According to r²SCAN with HSE06 band edges, Au at an interstitial site (Au_i) in ordered AlSb0.125As0.875 (F-43m) (an ordered alloy, in the growth that favours it most, with chemical potentials relative to the elements of -0.37 eV for Au) (remark: a lower state may be missing; not checked against measurements) has an E_form at the VBM (q = +1) of 1.43 eV and an E_form at the VBM (q = -1) of 3.96 eV.

At the r²SCAN+rVV10 level, the reaction NH3(g) + C2H5* → NH2* + C2H6(g) (exchange with a surface group; the molecule's H atom bonds to the surface group's C atom, and the rest of the molecule stays on the surface) at a surface Al atom on otherwise clean AlN(11-20) (a neighbouring N bears H, 1.07 nm² cell) (remark: its k-points omit Γ, so the gap may be too wide) shows a top of the slab's occupied states referenced to vacuum before the step of -5.60 eV, a vacuum-referenced LUMO level of the slab prior to the reaction of -2.32 eV and a slab HOMO energy vs. vacuum after reaction (any gas-phase product removed) of -5.50 eV.

At the r²SCAN+rVV10 level, an F atom (bonded to 2 Ga of the surface) of reacted SiF4 (split into F3Si (on Ga and O) and F (on Ga)) on bare (010) face of beta-Ga2O3 (coverage 0.73 per nm²) (remark: the surface is metastable, as it has a lower form; other products may be lower) shows a min. F-Ga bond length (to surface) of 1.88 Å, a F-Ga bond length to surface (max) of 1.94 Å and a z − z(top heavy atom of the adsorbate-free surface) of 1.0 Å.

At the r²SCAN with HSE06 band edges level, As at an interstitial site (As_i) in LiNbO3-type LiTaO3 (in the growth that favours it most, with chemical potentials relative to the elements of 0 eV for As) (remark: a lower state may be missing; an unsure finite-size correction; the guest may have taken a host atom's site; not checked against measurements) shows a defect formation energy E^f for a mid-gap Fermi level of 1.10 eV.

According to HSE06 on r²SCAN geometries, an O atom (bonded to 2 In and 1 Zn; 3.33 Å from the defect) at interstitial H (charge -1; as a hydroxyl; nearest metals Zn at 2.5 Å, Zn at 2.6 Å, Zn at 2.7 Å, Zn at 2.8 Å and Zn at 2.9 Å) in a-InZnO (In:Zn = 1:2) (remark: such values missed their lab check; a learned potential made the glass; it may ionize in a larger cell; metals trap two of the electrons, and in HSE06 such forms are almost never as stable as charge +1; includes a lasting rearrangement of the glass) has a ¹⁷O quadrupolar coupling constant C_Q of 5.39 MHz.

At the B3LYP-D4/C-PCM with no outer waters level, aqueous [Ce(HO2)(O2)(H2O)5]⁺ (roughly capped square antiprismatic, singlet, ligand bound by 3 O and 1 OH, protonated at coordinated O; ligand, in any protonation state: peroxide) shows an internuclear distance between the most positively charged H and the O bonded to it of 0.971 Å, a zero-point energy of 366.6 kJ mol⁻¹ and a CN_Ce of 9.

At the LAK on r²SCAN geometries level, a Ga atom (bonded to 4 O; 3.75 Å from the defect) at interstitial H (charge -1; as a hydroxyl; nearest metals Zn at 2.3 Å, Zn at 2.4 Å, Zn at 2.6 Å, Ga at 2.8 Å and Ga at 3.5 Å) in a-InGaZnO (In:Ga:Zn = 1:2:1) (remark: such values missed their lab check; a learned potential made the glass; metals trap two of the electrons, and in HSE06 such forms are almost never as stable as charge +1; includes a lasting rearrangement of the glass) shows a ⁷¹Ga quadrupolar coupling constant C_Q of 15.6 MHz.

According to RPBE//r²SCAN+rVV10, the reaction Sb(CH3)3(g) → Sb(CH3)2* + CH3* (dissociative adsorption; Sb(CH3)2 goes to the Si rest atom and CH3 to the Si adatom) at an adatom and the nearest rest atom (bare Si and bare Si) on unpassivated Si(111)-2×2 surface with silicon adatoms (1.54 nm² cell) (remark: not checked against measurements) has a reaction energy relative to the separated reactants of -1.62 eV.

According to r²SCAN+rVV10, the clean amorphous Al2O3 surface after O-to-S exchange at 7.2 sites per nm² (1.11 nm² cell) (remark: a rebuilt layer, which a real surface needn't reach; one patch of a glass that a learned potential made) has a Q_Bader (mean) of added S bound to 2 Al of -1.54 e and a d(S-Al), mean for added S bonded to 2 Al of 2.190 Å.

According to r²SCAN with half a core hole, an O atom (neighbours Ga at 1.86 Å (which has 4 O), Zn at 1.95 Å (4 O), Zn at 1.97 Å (4 O)) in a-InGaZnO (In:Ga:Zn = 2:2:1) (defect-free, quenched sample 5, 1 eV broadening, energy scale calibrated to ZnO's measured peak) (remark: such values missed their lab check; a learned potential made the glass) has an O K-edge XANES onset energy at σ = 0.25 Mb of 532.24 eV, an absorption-weighted mean photon energy ⟨E⟩ at the O K edge from 528 to 548 eV of 538.81 eV, an O K-edge XAS peak position (1st of 2 peaks) of 535.6 eV and an energy of the 2nd of 2 maxima in the oxygen K-edge X-ray absorption spectrum of 538.9 eV.

According to r²SCAN on HSE06 geometries, a Tc-for-Ti substitution (Tc_Ti) in rutile TiO2 (charge +1, spin 1, about C2 symmetry, nucleus: O with 2 Ti at 1.94 Å and 1 Tc at 2.04 Å, 2.04 Å from the atom with the most spin) (remark: in a test radical the isotropic part was over 25% off the all-electron value) has an isotropic part of the ¹⁷O hyperfine tensor of -0.34 MHz and a ¹⁷O dipolar hyperfine coupling T (A∥ = a_iso + 2T) of -1.68 MHz.

According to r²SCAN, bulk ZnTe (F-43m) in which Al substitutes for 6.25% of the Zn (N_Al = 1.1×10²¹ cm⁻³) (periodic array of neutral dopants, at the undoped r2SCAN+rVV10 lattice, no spin-orbit coupling) (remark: not checked against measurements) has an E_F relative to the CB edge (undoped host, rigid bands, equal number of added electrons) of 0.693 eV and a DOS(E_F) of the pristine host under equivalent rigid-band electron doping of 7.2e+21 per eV per cm³.

At the r²SCAN on r²SCAN+rVV10 geometries level, Ga in place of Ti at the head-to-tail 90° domain wall on (101) in tetragonal PbTiO3 (charge -1, defect at (0.5, 0.5, 0.5) of the non-polar parent's cell, one defect per 89 Å² of wall) (remark: not checked against measurements; a lower bound) shows a pristine-wall migration barrier for the same area of wall of 0.047 eV.

At the r²SCAN + Kubo-Greenwood on PBEsol geometries level, randomly placed Si vacancies in VSi2 (P6222) (3.2 per 100 lattice sites, or 5% of the Si sites, begun with parallel moments, atoms at rest, averaged over directions) (remark: the host has few or slow carriers, so it may be off severalfold; some moments ended antiparallel, which may not be the lowest order; this functional tends to overestimate metals' moments) shows a ρ_0↑ (↑ = spin parallel to the starting moments) of 260 μΩ cm and a ρ_0↓ (↓ = spin antiparallel to the starting moments) of 260 μΩ cm.

According to r²SCAN + harmonic transition-state theory, Si• with Ge, O and Si back bonds near the interface of HfO2/SiO2 on Si0.5Ge0.5(001) coherently strained to Si (0.4 Å into the Si0.5Ge0.5 from interface 4, the lower (001) face of Si0.5Ge0.5 against SiO2, total charge 0, reaction: Si-H + H2O → Si-OH + H2) (remark: one path at one site in one model; only H's modes are counted; no tunnelling; not checked against measurements) has a ratio of forward rate constants for H and D, k_f(H)/k_f(D), at 125 °C of 4.1 and a ratio of forward rate constants for H and D, k_f(H)/k_f(D), at 400 °C of 2.5.

At the B3LYP-D4/C-PCM level, the second transition state in the aqueous cleavage of the Si-P bond of Si(OH)3-PH2 (a cluster model of phosphorus-doped silicon) by F⁻ (3 further explicit waters, etchant at 1 mol/L, associative path; at this point: Si-P breaks) shows a Si–P distance to the leaving group of 2.921 Å and an abs(ν_imag) of 127 cm^-1.